Calculated properties

- rhombohedral Ag₆Cu (R3̄, #148), (112̄0)-oriented surface, t_film = 11.2 Å: r²SCAN surface energy 1.1 J/m²
- Y3Pd2Sn3 (P-62m), (10-10) surface, 19.6 Å film: optB88-vdW (remark: doubtful: it includes the strain energy of another functional's geometry) surface energy 1.3 J/m²
- monoclinic Hg₂As₃Br (C2/c, #15), (100)-oriented surface, t_film = 8.0 Å: GGA-PBEsol surface energy 0.3 J/m²
- TiAu2Cu (P4/mmm), (110) surface, 4.2 Å film: EAM (force field) surface energy 1.2 J/m²
- monoclinic AgAuTe (C2/m, #12), (001)-oriented surface, t_film = 11.1 Å: PET-OMat-S (machine-learned potential) surface energy 0.2 J/m²
- monoclinic ZnSnPSb (Cc, #9), (010)-oriented surface, t_film = 4.2 Å: GGA-PBEsol surface energy 0.5 J/m²
- VPd2Au2 (I4/mmm), (110) surface, 7.8 Å film: LDA (remark: doubtful: it includes the strain energy of another functional's geometry) surface energy 1.9 J/m²
- trigonal Sr₂Ag₆Sn (P3̄m1, #164), (112̄0)-oriented surface, t_film = 11.9 Å: r2SCAN+D3(BJ)-ATM (remark: doubtful: it includes the strain energy of another functional's geometry) surface energy 0.9 J/m²
- tetragonal SrAuZn₂Sn (I4mm, #107), (100)-oriented surface, t_film = 8.9 Å: r2SCAN+SOC (remark: doubtful: it includes the strain energy of another functional's geometry) surface energy 0.9 J/m²
- tetragonal YScSb (P4/nmm, #129), (100)-oriented surface, t_film = 4.3 Å: r2SCAN+SOC surface energy 1.2 J/m²
- VAu8 (I4/mmm), (001) surface, 6.0 Å film: HSE (remark: not the ground state; doubtful: it includes the strain energy of another functional's geometry) surface energy 1.0 J/m²
- Hf3Cu (P4/mmm), (110) surface, 6.6 Å film: GGA-PBEsol surface energy 2.0 J/m²
- tetragonal Mg₂CdZn₂S₅ (I4̄m2, #119), (100)-oriented surface, t_film = 7.8 Å: MACE-MPA-0 (machine-learned potential) surface energy 0.4 J/m²
- tetragonal CaBi₂F₈ (I4/mmm, #139), (100)-oriented surface, t_film = 8.4 Å: WC (remark: doubtful: it includes the strain energy of another functional's geometry) surface energy 0.6 J/m²
- tetragonal La₄YGa₅ (P4/mmm, #123), (101)-oriented surface, t_film = 14.4 Å: r²SCAN surface energy 1.2 J/m²
- orthorhombic TiRh (Cmcm, #63), (010)-oriented surface, t_film = 9.3 Å: MACE-MPA-0 (machine-learned potential) surface energy 1.6 J/m²
- orthorhombic PtSnSe (Pca2₁, #29), (100)-oriented surface, t_film = 9.4 Å: HSE (remark: doubtful: it includes the strain energy of another functional's geometry) surface energy 1.0 J/m²
- tetragonal Au₄InSnSb₂ (I4/mmm, #139), (100)-oriented surface, t_film = 11.3 Å: MACE-MPA-0 (machine-learned potential) surface energy 0.3 J/m²
- orthorhombic CaMg₂S₃ (Immm, #71), (010)-oriented surface, t_film = 10.8 Å: GGA-PBEsol surface energy 0.4 J/m²
- In5PAs4 (I4/mmm), (100) surface, 7.9 Å film: r²SCAN surface energy 0.6 J/m²
- tetragonal BaZn₂Sb₂ (P4/nmm, #129), (100)-oriented surface, t_film = 5.0 Å: LDA (remark: doubtful: it includes the strain energy of another functional's geometry) surface energy 0.7 J/m²
- orthorhombic Nb₈Fe (Fmmm, #69), (001)-oriented surface, t_film = 6.8 Å: PBEsol+SOC surface energy 2.5 J/m²
- ThCr2Si2-type BaRh₂As₂, (101)-oriented surface, t_film = 3.8 Å: r²SCAN surface energy 1.0 J/m²
- YScZnIn (F-43m), (110) surface, 10.0 Å film: GGA-PBEsol surface energy 1.2 J/m²